DFT results

Within MACE-MPA-0 (machine-learned potential), YSc3Ru6Ni2 (space group R3m) is found to have a cell volume per atom of 16.3 Å³ per atom.
Within HSE, the (110) surface of VRu3Si2 (space group P4/mmm) (6.2 Å film) is found to have a net magnetization of 0.10 Bohr magnetons per atom.
Within GGA-PBEsol, the (11-20) Ag4CuIn3 surface (space group P3m1) (film thickness 4.6 Å) (remark: doubtful) is found to have a density of states within about 0.2 eV of the Fermi energy of 0.411 states/eV per atom.
the (110) RhBi4 surface (space group P4/nbm) (film thickness 13.3 Å) was studied in r²SCAN, where its average nearest-neighbor distance equals 2.790 Å, its height difference between the highest and lowest nuclei in the film equals 12.22 Å and its minimum distance between any two atoms equals 2.740 Å.
The (010) surface of Ag2TlAsS4 (space group I222) (10.2 Å film) was studied in MACE-MPA-0 (machine-learned potential), where its E_surf equals 0.11 J m⁻².
Within optPBE-vdW, a (10-11) film of BaFe2H6 (around 9 Å in thickness, indices relative to the ordered structure's axes, outermost H exchanged for Cl) (remark: doubtful: the cells may differ in a second way, such as a distortion that only some of them made, so their differences needn't come from the stated change) is found to have a density of states within about 0.2 eV of the Fermi energy of 0.358 states/eV per atom, a spin polarization near EF of -57.00 % and a maximum spin magnetic moment on a single atom of 2.534 μB.
Ca4LuB3O10 (space group Cm) was studied in r²SCAN, where its unit-cell edge length a equals 8.043 Å, its lattice constant b equals 15.95 Å and its lattice parameter c equals 3.486 Å.
Within HSE, Ca2InGaPN (space group Imm2) (remark: doubtful: it includes the strain energy of another functional's geometry) is found to have a formation energy referenced to the P4mm phases of Ca2InGaN2 and Ca2InGaP2 of 95.62 meV/atom.
A Vac_La[0] center in La3FeAl3Si2 (space group P31m) (27-atom supercell, elemental reference states) was studied in GGA-PBEsol (remark: doubtful: the cell isn't fully relaxed), where its defect formation enthalpy ΔHf equals 3.67 eV.
ZrV4Ru5 (space group P4/mmm) was studied in r²SCAN, where its ΔHf equals -0.36 eV per atom.
Within HSE, the (11-20) surface of CdHg2Zn2Se5 (space group R3m) (8.4 Å film) is found to have an E_surf of 0.21 J m⁻².
A Bi_As center in Sc4Sb2AsTe (space group P2/m) (substitution level 1/4) was studied in GGA-PBEsol, where its density of states within about 0.4 eV of the Fermi energy equals 0.348 states/eV per atom.
Within rVV10, a sheet of InGa5TeSe5 (space group Cm) (layer number N = 1) is found to have a ΔHf of -0.43 eV per atom.
Sc4Ni4Ga3Si (space group P2/m) was studied in HSE, where its ΔHf equals -0.67 eV per atom.
Within PBEsol+DMFT, SrFeN2 (space group Cmce) is found to have a largest long-lived d-shell local moment in the paramagnetic state of 0.632 μB, a largest unscreened (instantaneous) d-shell local moment of 1.972 μB and a mass enhancement factor of 1.607.
Within r²SCAN+rVV10, the (001) surface of CaNi4Ge6 (space group I-42m) (4.4 Å film) is found to have an E_surf of 1.26 J m⁻².
Within HSE, In substituting for Al (site 1 of 3) in Pd13Al9 (space group P-3m1) (1 in 18) is found to have a density of states within about 0.4 eV of the Fermi energy of 0.237 states/eV per atom.
the (10-10) Y3Pd2Sn3 surface (space group P-62m) (film thickness 19.6 Å) was studied in optB88-vdW (remark: doubtful), where its density of states within about 0.2 eV of the Fermi energy equals 0.612 states/eV per atom.
The (110) surface of HfZr4C5 (space group I4/mmm) (4.7 Å film) was studied in SG4 (remark: doubtful: it includes the strain energy of another functional's geometry), where its E_surf equals 1.96 J m⁻².
TaSn4S7Se3 (space group P3m1) was studied in rVV10, where its density of states within about 0.4 eV of the Fermi energy equals 0.215 states/eV per atom.
the (11-20) BaLaAu4 surface (space group P6/mmm) (film thickness 4.8 Å) was studied in HISS, where its E_vac − EF equals 3.90 eV.
Within GGA-PBEsol, Sc2TiZn3 (space group P4/mmm) (remark: without LO-TO splitting) is found to have a highest-frequency Γ mode without LO–TO splitting of 231 cm⁻¹.
Within GGA-PBEsol, a Vac_Mo[0] center (8-fold site) in Nb5Mo4Cu (space group P4/mmm) (40-atom supercell, elemental reference states) is found to have a defect formation enthalpy ΔHf of 3.06 eV.
ordered Zn2.5Cd0.5BPO7 (space group P1) was studied in r²SCAN, where its cell volume per atom equals 11.3 Å³ per atom.